Relaxed structures from a DFT study of an As dangling bond (backed by two Ga and one In) near the interface of Al2O3 on In0.5Ga0.5As(110)

They can include metastable forms and reference structures, such as a clean host or a free molecule. Learned potentials proposed many of the starting structures, and made any amorphous part.

A reaction's end (Al60As54Ga30H6In24O91), relaxed in r2SCAN:
265
Lattice="11.849 0 0 0 12.4576 0 0.4713 -0.3127 30.4117" pbc="T T T"
As 1.734 4.141 0.165
As 1.67 8.252 0.222
As 1.681 0.003 0.331
As 7.548 8.21 0.395
As 7.882 4.112 0.459
Ga 3.155 6.218 0.515
Ga 9.037 6.371 0.734
Ga 9.167 1.89 0.767
Ga 9.037 10.099 0.844
Ga 2.853 2.108 0.875
Ga 2.738 10.326 0.882
As 7.819 12.336 0.875
In 0.351 4.135 2.398
In 6.186 4.166 2.534
In 0.334 8.238 2.475
As 4.551 2.099 2.646
As 4.498 6.165 2.614
As 10.55 6.183 2.631
In 6.1 8.222 2.583
As 4.481 10.295 2.626
In 0.277 12.39 2.553
As 10.597 2.054 2.705
As 10.543 10.295 2.725
In 5.991 12.402 2.764
As 1.791 4.113 4.624
As 1.815 8.228 4.648
As 7.724 -0.05 4.727
Ga 9.095 2.035 4.705
Ga 3.166 2.056 4.727
As 7.736 4.108 4.654
Ga 3.198 6.159 4.697
Ga 9.11 6.181 4.684
As 7.72 8.246 4.652
Ga 3.156 10.31 4.721
Ga 9.084 10.318 4.725
As 1.827 12.407 4.674
In 0.2 -0.045 6.729
In 0.193 4.098 6.706
In 0.193 8.244 6.708
In 6.132 8.236 6.745
In 6.122 -0.044 6.806
As 4.526 2.033 6.792
As 10.445 2.022 6.77
In 6.137 4.101 6.751
As 4.531 6.165 6.763
As 10.445 6.171 6.76
As 4.543 10.321 6.752
As 10.455 10.33 6.762
As 1.782 -0.05 8.813
Ga 9.079 2.025 8.849
As 1.763 4.102 8.809
As 7.716 4.095 8.843
Ga 3.133 6.173 8.802
Ga 9.082 6.171 8.842
As 7.728 8.247 8.818
As 1.773 8.252 8.794
Ga 3.143 10.326 8.788
Ga 9.078 10.334 8.815
As 7.716 -0.048 8.871
Ga 3.133 2.036 8.853
As 4.509 6.163 10.841
As 4.532 10.323 10.814
In 0.177 -0.045 10.89
In 6.086 -0.031 10.934
As 4.487 2.03 10.933
As 10.418 2.028 10.929
In 0.182 4.088 10.912
In 6.105 4.091 10.922
As 10.436 6.169 10.921
In 6.103 8.233 10.876
In 0.177 8.258 10.883
As 10.418 10.334 10.871
As 1.802 -0.084 12.947
Ga 3.151 6.17 12.888
As 1.802 8.257 12.931
Ga 3.197 10.324 12.871
Ga 8.954 10.357 12.865
As 7.632 -0.007 13.033
Ga 3.154 2.008 13.038
Ga 9.022 2.036 12.998
As 1.804 4.092 12.975
As 7.651 4.116 13.042
Ga 9.043 6.177 12.985
As 7.66 8.233 12.973
In 11.88 -0.109 14.872
As 10.293 10.296 14.872
As 4.613 10.4 14.875
As 10.483 2.049 15.004
As 4.41 6.168 14.995
As 10.471 6.182 15.024
In 6.028 8.219 15.043
In 11.982 8.341 14.963
In 12.068 4.102 15.055
As 4.479 2.007 15.176
In 6.034 4.091 15.15
In 6.256 0.004 15.314
Ga 2.632 6.473 16.686
Ga 3.076 10.359 16.748
As 1.629 -0.073 16.924
Ga 8.917 10.27 16.917
Ga 2.813 2.048 17.03
As 7.943 3.831 17.005
Ga 9.032 6.027 17.018
As 7.582 8.063 17.168
As 1.437 8.529 17.161
Ga 9.623 1.754 17.331
As 1.518 4.28 17.332
As 7.819 -0.016 17.444
H 4.056 10.534 17.983
H 7.181 3.993 18.308
O 3.587 6.634 18.33
O 10.318 9.988 18.279
O 10.835 2.835 18.462
O 3.392 1.443 18.909
O 9.97 5.552 18.863
O 10.47 0.5 19.01
O 4.958 4.054 19.135
Al 11.345 4.455 19.109
Al 10.958 11.348 19.197
Al 2.088 0.138 19.291
Al 3.766 5.27 19.4
Al 3.837 7.834 19.589
Al 7.016 8.432 19.606
O 5.137 9.011 19.564
Al 9.716 9.1 19.711
O 8.022 9.865 19.671
O 0.763 11.182 19.727
O 8.741 7.658 19.879
Al 11.163 1.83 19.967
Al 4.006 2.675 20.004
O 6.238 11.557 20.054
O 2.752 4.071 20.24
O 3.166 11.27 20.245
O 1.093 1.358 20.279
Al 8.976 6.023 20.25
Al 4.824 10.604 20.3
O 5.913 2.287 20.41
Al 6.226 4.003 20.385
O 0.678 5.691 20.399
O 2.27 8.353 20.359
O 7.324 5.38 20.529
O 4.487 6.483 20.535
Al 1.85 10.099 20.532
O 11.263 8.542 20.648
O 10.04 10.748 20.747
Al 8.067 11.192 20.75
Al 6.285 0.663 20.754
O 10.925 3.608 20.75
Al 0.754 7.386 20.894
O 8.019 0.519 21.09
O 6.666 7.936 21.379
Al 1.623 4.598 21.491
Al 5.915 6.306 21.602
O 10.641 1.185 21.677
O 3.528 2.133 21.687
Al 1.84 1.772 21.811
O 5.423 4.483 21.91
O 9.788 5.925 21.874
Al 11.143 9.948 21.962
O 5.218 0.398 22.077
O 1.15 9.963 22.149
O 4.939 10.175 22.08
Al 8.979 1.399 22.22
Al 10.169 4.193 22.245
O 7.721 10.482 22.381
O 1.111 3.188 22.531
Al 6.419 9.251 22.526
O 8.707 3.131 22.602
O 2.583 5.436 22.702
O 0.523 7.068 22.702
O 1.383 0.483 22.967
Al 4.805 1.954 23.009
Al 10.582 7.147 23.002
Al 11.433 0.413 23.055
O 5.169 6.572 23.169
O 10.365 8.875 23.153
Al 4.721 11.588 23.224
Al 4.282 5.013 23.32
O 10.988 11.235 23.285
O 8.904 0.426 23.696
O 11.092 4.381 23.721
Al 1.921 9.659 23.716
O 2.846 8.172 23.81
O 6.419 1.945 23.9
Al 1.919 6.61 23.906
Al 7.913 11.381 23.941
O 4.237 3.408 24.039
Al 7.555 3.283 24.113
O 3.174 10.885 24.133
O 4.058 0.719 24.165
O 6.087 8.732 24.155
O 6.211 11.658 24.191
Al 0.426 2.983 24.302
O 11.141 1.547 24.367
Al 4.485 7.639 24.375
Al 2.317 0.547 24.493
O 10.08 6.718 24.628
Al 10.658 10.028 24.58
O 6.906 4.748 24.656
O 3.546 6.014 24.892
O 0.623 9.662 24.881
O 8.815 10.255 24.943
O 2.02 2.223 24.963
Al 9.457 1.26 25.228
Al 5.942 0.602 25.322
O 8.795 2.914 25.346
Al 11.185 5.332 25.259
O 0.856 6.391 25.38
Al 3.653 2.784 25.57
O 7.71 0.451 25.937
O 12.042 3.834 25.858
Al 6.501 8.525 25.873
Al 3.325 11.017 25.977
O 2.052 -0.205 26.055
O 7.483 7.028 26.066
O 4.772 8.155 26.093
Al 9.233 7.045 26.168
O 4.981 1.824 26.331
Al 6.817 5.322 26.281
O 4.926 11.465 26.343
O 10.723 10.324 26.361
Al 3.738 5.597 26.62
O 2.951 3.979 26.731
O 2.444 9.681 26.721
Al 0.603 9.944 26.739
O 10.167 5.661 26.77
Al 8.931 10.102 26.777
O 10.051 1.394 26.881
O 7.088 9.817 26.903
Al 8.961 3.071 27.141
O 5.331 5.439 27.061
Al 1.12 6.804 27.128
Al 1.282 3.659 27.245
O 9.41 8.377 27.313
O 2.837 6.935 27.41
Al 3.631 8.538 27.423
O 7.718 4.342 27.49
O 12.109 8.274 27.584
Al 7.908 0.369 27.706
Al 1.738 0.331 27.816
O 0.902 1.975 27.823
Al 5.756 10.74 27.814
O 0.711 5.256 27.951
O 0.478 11.456 27.952
O 9.036 11.461 27.986
Al 4.932 1.289 28.082
O 6.237 -0.007 28.216
Al 11.044 1.844 28.245
O 3.357 0.638 28.264
O 8.027 2.018 28.261
O 10.379 3.503 28.302
Al 10.828 5.203 28.352
O 4.515 9.608 28.4
Al 10.634 8.258 28.646
Al 10.701 11.477 28.78
Al 6.963 3.346 28.872
O 5.421 2.638 29.043
O 10.522 6.596 29.37
O 10.69 0.696 29.513
O 10.573 9.822 29.519
H 7.279 9.604 29.598
O 6.494 10.19 29.581
H 5.749 9.56 29.683
H 4.704 5.951 29.786
H 7.444 -0.233 30.07

A reaction's end (Al60As54Ga30H6In24O91), relaxed in r2SCAN:
265
Lattice="11.849 0 0 0 12.4576 0 0.4713 -0.3127 30.4117" pbc="T T T"
As 1.761 4.132 0.161
As 1.702 8.225 0.199
As 7.44 8.227 0.249
As 1.745 12.448 0.267
As 7.854 4.083 0.445
Ga 3.189 6.2 0.507
Ga 8.952 6.4 0.711
Ga 9.255 1.94 0.835
Ga 8.991 10.025 0.79
Ga 2.832 10.292 0.775
Ga 2.882 2.102 0.863
As 7.94 12.345 1.005
In 0.382 4.183 2.393
In 0.331 8.24 2.433
In 6.196 4.157 2.535
In 6.125 8.213 2.52
In 0.317 12.368 2.488
As 4.575 2.079 2.635
As 4.515 6.159 2.614
As 10.522 6.195 2.586
As 4.482 10.267 2.619
As 10.689 2.071 2.75
As 10.52 10.299 2.674
In 5.989 12.362 2.818
As 1.811 4.123 4.619
As 7.753 4.106 4.647
As 1.804 8.222 4.622
As 7.726 8.244 4.615
As 1.825 12.392 4.644
Ga 3.163 2.043 4.709
Ga 9.125 2.043 4.71
Ga 3.212 6.167 4.691
Ga 9.124 6.185 4.662
Ga 3.153 10.297 4.703
Ga 9.105 10.301 4.711
As 7.762 12.404 4.737
In 0.203 -0.05 6.708
In 0.202 4.102 6.696
In 6.14 4.099 6.734
As 10.446 6.17 6.746
In 0.198 8.238 6.693
In 6.143 8.24 6.717
As 4.544 10.318 6.734
In 6.122 -0.045 6.8
As 4.525 2.031 6.774
As 10.457 2.024 6.779
As 4.54 6.171 6.757
As 10.462 10.324 6.753
As 1.78 -0.051 8.795
Ga 3.129 2.036 8.838
Ga 9.076 2.027 8.847
As 1.764 4.106 8.803
As 7.71 4.095 8.832
Ga 3.136 6.176 8.795
Ga 9.079 6.171 8.827
As 7.725 8.248 8.801
As 1.774 8.253 8.78
Ga 3.144 10.326 8.774
Ga 9.076 10.334 8.805
As 7.713 -0.047 8.865
As 4.503 6.166 10.839
As 4.524 10.324 10.805
In 0.171 -0.044 10.873
In 6.076 -0.029 10.925
As 4.476 2.031 10.92
As 10.411 2.029 10.927
In 0.175 4.091 10.902
In 6.096 4.091 10.91
As 10.426 6.171 10.909
In 6.098 8.235 10.861
In 0.17 8.259 10.866
As 10.411 10.336 10.863
As 1.788 -0.082 12.935
Ga 3.138 6.175 12.885
As 1.785 8.26 12.919
Ga 3.183 10.326 12.862
Ga 8.941 10.36 12.857
As 7.617 -0.006 13.027
Ga 3.138 2.013 13.025
Ga 9.009 2.036 12.995
As 1.788 4.097 12.972
As 7.636 4.115 13.031
Ga 9.026 6.175 12.972
As 7.647 8.235 12.964
In 11.866 -0.11 14.864
In 11.949 8.333 14.939
As 10.27 10.299 14.869
As 4.587 10.397 14.873
As 10.468 2.047 15
As 4.393 6.174 14.994
As 10.437 6.18 15.017
In 6.014 8.225 15.037
In 6.021 4.1 15.142
In 12.047 4.108 15.053
As 4.468 2.016 15.157
In 6.232 0.003 15.306
Ga 2.613 6.484 16.688
Ga 3.033 10.33 16.735
As 1.626 -0.073 16.905
Ga 8.89 10.28 16.914
Ga 2.803 2.051 17.008
As 7.924 3.842 16.999
Ga 9 6.044 17.021
As 1.382 8.516 17.142
As 7.545 8.082 17.183
Ga 9.598 1.754 17.324
As 1.506 4.285 17.327
As 7.786 -0.011 17.441
H 3.987 10.444 17.987
H 7.157 3.988 18.3
O 3.572 6.67 18.333
O 10.287 9.999 18.282
O 10.797 2.849 18.449
O 3.384 1.46 18.88
O 9.953 5.568 18.865
O 10.457 0.511 18.986
O 4.949 4.084 19.126
Al 11.33 4.465 19.088
Al 10.935 11.359 19.194
Al 2.077 0.156 19.271
Al 3.76 5.303 19.399
Al 3.822 7.868 19.596
Al 6.985 8.461 19.637
O 5.114 9.057 19.633
Al 9.685 9.112 19.712
O 7.998 9.886 19.699
O 0.749 11.201 19.699
Al 11.153 1.841 19.945
O 8.704 7.673 19.881
Al 3.991 2.695 19.975
O 6.216 11.578 20.092
O 1.082 1.38 20.245
O 2.748 4.096 20.231
Al 8.962 6.042 20.253
O 3.151 11.293 20.263
O 5.9 2.31 20.403
Al 6.208 4.029 20.385
O 0.673 5.721 20.402
O 2.249 8.38 20.353
Al 4.805 10.639 20.402
O 7.31 5.401 20.541
O 4.485 6.514 20.533
Al 1.826 10.124 20.518
O 11.224 8.547 20.647
O 10.958 3.621 20.732
Al 6.282 0.693 20.771
O 10.02 10.769 20.752
Al 8.043 11.212 20.778
Al 0.734 7.412 20.898
O 8.016 0.543 21.09
O 6.652 7.964 21.417
Al 1.613 4.616 21.481
O 3.519 2.121 21.643
Al 5.901 6.329 21.616
O 10.627 1.191 21.654
Al 1.824 1.779 21.786
O 5.402 4.506 21.909
O 9.794 5.939 21.867
Al 11.1 9.949 21.964
O 5.267 0.429 22.133
O 1.097 9.96 22.119
Al 8.978 1.42 22.221
Al 10.209 4.213 22.222
O 4.935 10.235 22.182
O 7.688 10.515 22.421
O 1.12 3.199 22.521
O 8.739 3.168 22.568
Al 6.4 9.266 22.579
O 2.567 5.465 22.693
O 0.516 7.105 22.714
O 1.339 0.484 22.91
Al 11.405 0.411 23.035
Al 4.777 1.985 22.981
Al 10.573 7.152 23.015
O 5.15 6.593 23.181
O 10.326 8.876 23.158
Al 4.256 5.035 23.316
O 10.961 11.233 23.297
Al 4.73 11.662 23.345
O 8.892 0.455 23.704
O 11.111 4.399 23.709
Al 1.866 9.648 23.673
O 2.843 8.195 23.838
O 6.464 2.061 23.862
Al 1.911 6.624 23.917
O 4.212 3.419 24.011
Al 7.92 11.401 23.973
O 3.988 0.773 24.126
Al 7.637 3.381 24.069
O 3.026 10.96 24.073
O 6.069 8.748 24.207
O 11.129 1.553 24.339
Al 0.425 2.973 24.293
O 6.247 11.812 24.302
Al 2.268 0.48 24.441
Al 4.476 7.639 24.415
O 6.954 4.816 24.627
O 10.079 6.713 24.641
Al 10.639 10.017 24.59
O 1.982 2.171 24.949
O 3.528 6.005 24.892
O 0.608 9.63 24.885
O 8.793 10.258 24.97
Al 6.244 0.882 25.256
Al 9.481 1.273 25.26
O 8.821 2.946 25.325
Al 11.193 5.328 25.265
O 0.859 6.389 25.393
Al 3.623 2.723 25.509
O 12.042 3.825 25.849
Al 6.493 8.493 25.918
Al 3.119 10.906 25.923
O 1.91 -0.265 26.006
O 7.845 0.513 26.014
O 7.483 7.01 26.096
Al 9.234 7.022 26.186
O 4.79 8.036 26.156
O 4.751 10.956 26.171
O 5.038 1.828 26.252
Al 6.825 5.309 26.279
O 10.706 10.272 26.366
Al 3.741 5.557 26.614
O 2.95 3.926 26.696
O 10.179 5.641 26.779
O 2.379 9.586 26.812
Al 0.557 9.874 26.771
Al 8.921 10.079 26.807
O 10.143 1.489 26.871
O 5.326 5.295 27.045
O 7.089 9.773 26.968
Al 8.994 3.067 27.133
Al 1.139 6.781 27.149
Al 1.283 3.634 27.229
O 9.396 8.351 27.331
O 2.856 6.888 27.441
O 7.738 4.345 27.485
Al 3.666 8.506 27.494
O 12.074 8.217 27.607
Al 5.615 10.633 27.624
Al 1.674 0.304 27.76
O 6.08 -0.131 27.926
Al 7.84 0.294 27.896
O 0.904 1.972 27.854
Al 4.889 1.235 27.964
O 0.721 5.226 27.956
O 0.446 11.421 27.971
O 9.062 11.44 27.991
O 3.325 0.585 28.078
O 8.003 2.019 28.182
Al 11.048 1.863 28.293
O 10.369 3.51 28.371
Al 10.84 5.194 28.367
O 4.631 9.494 28.521
Al 10.606 8.225 28.662
Al 6.95 3.315 28.821
Al 10.693 11.464 28.81
O 5.466 2.459 29.047
O 10.508 6.572 29.392
O 10.674 0.692 29.541
O 10.577 9.793 29.531
H 4.751 5.903 29.788
O 7.512 0.08 29.86
H 6.171 9.981 30.015
H 6.772 0.662 30.091
H 6.468 10.656 30.13

A reaction's end (Al60As54Ga30H6In24O91), relaxed in HSE06:
265
Lattice="11.849 0 0 0 12.4576 0 0.4713 -0.3127 30.4117" pbc="T T T"
As 1.693 4.129 0.172
As 1.636 8.211 0.226
As 1.646 12.436 0.333
As 7.858 4.111 0.432
As 7.524 8.183 0.357
Ga 3.136 6.189 0.512
Ga 9.144 1.9 0.654
Ga 9.028 6.359 0.708
Ga 9.083 10.009 0.82
Ga 2.799 2.089 0.882
Ga 2.693 10.292 0.884
As 7.904 12.252 0.983
H 8.747 12.334 2.238
In 0.32 4.108 2.405
In 6.168 4.144 2.515
In 0.348 8.183 2.499
In 0.229 12.369 2.542
As 10.553 2.04 2.649
As 4.517 2.091 2.633
As 4.49 6.144 2.606
As 10.529 6.159 2.62
In 6.097 8.196 2.562
As 4.447 10.248 2.616
As 10.564 10.225 2.729
In 5.908 12.373 2.716
As 1.766 4.097 4.622
As 7.707 4.088 4.637
As 7.692 8.229 4.643
Ga 3.139 2.036 4.721
Ga 9.056 2.005 4.665
Ga 3.194 6.133 4.696
Ga 9.084 6.163 4.669
As 1.809 8.196 4.668
Ga 3.13 10.293 4.719
Ga 9.049 10.307 4.702
As 1.792 12.389 4.656
As 7.648 12.388 4.705
In 0.177 -0.06 6.718
As 10.419 2.002 6.736
In 0.165 4.079 6.697
In 6.12 4.079 6.737
As 10.425 6.155 6.746
In 0.163 8.231 6.702
In 6.109 8.224 6.735
As 4.524 10.309 6.748
As 10.43 10.32 6.743
In 6.099 -0.058 6.812
As 4.507 2.017 6.784
As 4.524 6.145 6.763
As 1.755 -0.062 8.803
Ga 3.11 2.024 8.844
Ga 9.064 2.011 8.827
As 1.734 4.089 8.8
As 7.696 4.08 8.826
Ga 3.109 6.161 8.792
Ga 9.061 6.16 8.828
As 1.745 8.241 8.785
As 7.703 8.237 8.808
Ga 3.119 10.314 8.783
Ga 9.059 10.323 8.805
As 7.694 -0.059 8.87
As 4.496 6.156 10.83
As 4.516 10.315 10.809
In 12.011 -0.057 10.885
In 6.067 -0.04 10.929
As 4.471 2.021 10.922
As 10.409 2.017 10.91
In 6.084 4.081 10.898
In 12.014 4.08 10.905
As 10.422 6.16 10.906
In 6.085 8.226 10.868
In 12.008 8.249 10.875
As 10.405 10.325 10.863
As 1.78 -0.09 12.946
Ga 3.138 6.167 12.88
As 1.784 8.252 12.919
Ga 3.183 10.319 12.871
Ga 8.94 10.35 12.859
As 7.613 -0.015 13.027
Ga 3.138 1.999 13.031
Ga 9.007 2.027 12.975
As 1.788 4.087 12.966
As 7.632 4.107 13.012
Ga 9.025 6.168 12.968
As 7.64 8.225 12.965
In 11.868 -0.112 14.879
In 11.966 8.329 14.943
As 10.288 10.291 14.866
As 4.608 10.393 14.876
As 10.476 2.049 14.979
In 12.056 4.103 15.042
As 4.404 6.161 14.987
As 10.455 6.176 15.007
In 6.02 8.214 15.042
In 6.02 4.084 15.113
As 4.472 2.001 15.165
In 6.248 0 15.312
Ga 2.622 6.46 16.684
Ga 3.053 10.327 16.738
As 1.635 -0.084 16.916
Ga 8.925 10.276 16.922
Ga 2.809 2.043 17.027
As 7.916 3.85 16.972
Ga 9.018 6.039 17.008
As 1.406 8.505 17.143
As 7.577 8.079 17.167
Ga 9.583 1.789 17.289
As 1.497 4.266 17.324
As 7.818 -0.007 17.438
H 4.016 10.469 17.994
H 7.13 3.993 18.259
O 3.577 6.634 18.329
O 10.317 9.985 18.288
O 10.793 2.821 18.451
O 3.383 1.451 18.903
O 9.953 5.546 18.851
O 10.469 0.483 19.022
O 4.956 4.058 19.135
Al 11.316 4.436 19.086
Al 10.962 11.341 19.207
Al 2.083 0.138 19.287
Al 3.77 5.278 19.402
Al 3.837 7.843 19.575
Al 7.017 8.44 19.608
O 5.139 9.019 19.569
Al 9.714 9.105 19.72
O 8.022 9.87 19.681
O 0.769 11.178 19.727
O 8.74 7.662 19.871
Al 11.154 1.819 19.952
Al 4 2.68 19.999
O 6.238 11.565 20.056
O 2.753 4.079 20.233
Al 8.973 6.028 20.243
O 3.17 11.272 20.241
O 1.088 1.358 20.272
O 2.27 8.361 20.345
Al 4.827 10.61 20.309
O 5.912 2.296 20.412
Al 6.216 4.012 20.389
O 0.686 5.704 20.399
O 7.321 5.383 20.523
O 4.494 6.496 20.52
Al 1.857 10.102 20.53
O 10.922 3.608 20.731
O 11.26 8.54 20.659
Al 6.286 0.671 20.753
O 10.043 10.739 20.755
Al 8.065 11.197 20.756
Al 0.759 7.393 20.89
O 8.018 0.522 21.092
O 6.669 7.944 21.379
Al 1.624 4.61 21.481
Al 5.913 6.317 21.594
O 10.64 1.196 21.674
O 3.525 2.137 21.678
Al 1.835 1.782 21.799
O 5.42 4.5 21.904
O 9.794 5.929 21.861
Al 11.154 9.947 21.965
O 5.218 0.407 22.073
O 1.161 9.962 22.147
O 4.943 10.185 22.085
Al 8.982 1.407 22.214
Al 10.176 4.196 22.229
O 7.72 10.49 22.386
O 1.111 3.198 22.515
Al 6.421 9.259 22.527
O 8.711 3.137 22.593
O 2.585 5.441 22.697
O 0.532 7.076 22.696
Al 11.432 0.422 23.046
O 1.381 0.499 22.962
Al 4.802 1.959 23
Al 10.594 7.153 22.989
O 5.165 6.583 23.158
O 10.384 8.88 23.166
Al 4.726 11.6 23.224
Al 4.282 5.024 23.31
O 11.002 11.242 23.279
O 8.91 0.433 23.687
O 11.098 4.385 23.704
Al 1.929 9.669 23.717
O 2.85 8.181 23.811
O 6.417 1.954 23.892
Al 1.927 6.618 23.895
Al 7.916 11.394 23.943
O 4.24 3.416 24.024
Al 7.556 3.287 24.103
O 3.179 10.896 24.131
O 4.056 0.725 24.153
O 6.092 8.732 24.152
O 6.215 11.67 24.188
Al 0.428 2.989 24.282
O 11.142 1.558 24.354
Al 4.489 7.646 24.37
Al 2.318 0.558 24.484
O 6.911 4.751 24.644
O 10.086 6.713 24.608
Al 10.672 10.045 24.581
O 2.023 2.234 24.95
O 3.552 6.023 24.881
O 0.638 9.689 24.887
O 8.832 10.279 24.941
Al 9.457 1.272 25.211
Al 11.196 5.339 25.239
Al 5.947 0.615 25.312
O 8.795 2.92 25.334
O 0.865 6.396 25.366
Al 3.657 2.791 25.552
O 12.051 3.842 25.835
O 7.714 0.462 25.923
Al 6.508 8.525 25.87
O 2.062 -0.191 26.049
Al 3.332 11.033 25.973
O 7.491 7.028 26.051
Al 9.24 7.042 26.144
O 4.78 8.159 26.084
O 4.97 1.821 26.315
Al 6.821 5.324 26.265
O 4.934 11.467 26.34
O 10.732 10.329 26.364
Al 3.747 5.609 26.608
O 2.96 3.989 26.711
O 10.176 5.663 26.745
O 2.462 9.701 26.734
Al 0.615 9.956 26.739
Al 8.94 10.106 26.769
O 10.052 1.401 26.858
O 7.101 9.817 26.895
O 5.339 5.448 27.044
Al 8.963 3.072 27.127
Al 1.135 6.809 27.11
Al 1.291 3.665 27.216
O 9.42 8.375 27.283
O 2.849 6.95 27.397
Al 3.653 8.552 27.42
O 7.718 4.338 27.469
O 12.123 8.276 27.564
Al 7.908 0.376 27.692
Al 1.747 0.337 27.808
O 0.913 1.984 27.8
Al 5.773 10.75 27.806
O 0.723 5.259 27.927
O 0.481 11.47 27.942
O 9.032 11.468 27.981
Al 4.932 1.283 28.068
O 6.248 0.006 28.205
Al 11.055 1.852 28.207
O 3.361 0.629 28.273
O 8.039 2.02 28.252
O 10.386 3.507 28.278
Al 10.839 5.205 28.322
O 4.563 9.594 28.402
Al 10.645 8.249 28.61
Al 6.958 3.346 28.842
Al 10.699 11.477 28.762
O 5.42 2.643 29.005
O 10.522 6.592 29.34
O 10.686 0.711 29.478
O 10.58 9.809 29.484
H 7.31 9.69 29.606
O 6.537 10.281 29.588
H 5.794 9.665 29.738
H 4.685 5.916 29.776
